Computed values

An In atom (neighbours O at 2.05, 2.07, 2.21 and 2.25 Å; H at 1.84 Å; nearest metal In at 3.08 Å; 1.84 Å from the defect) at an O vacancy holding one H (charge +1; as H on metal; the missing O was bonded to 2 In and 1 Zn; nearest metals In at 2.0 Å, In at 2.2 Å, Zn at 2.6 Å, Ga at 3.4 Å and Ga at 3.6 Å) in amorphous InGaZnO4 was studied in LAK on r²SCAN geometries (remark: such values missed their lab check, which had only other elements; a learned potential made the glass; includes a lasting rearrangement of the glass), where its ¹¹⁵In quadrupole coupling C_Q (eQV_zz/h) equals -228 MHz and its EFG asymmetry parameter η equals 0.73.